Calculations on ZrVNi2Ge4 (P4mm) with r²SCAN yield a magnetic moment of 0.22 μB per atom.
With HSE, we obtain for CeSnO4 (P4/mmm) ((001) biaxial strain, ε∥ = -4.5%, ε⊥ = 0) a computed band gap of 2.56 eV.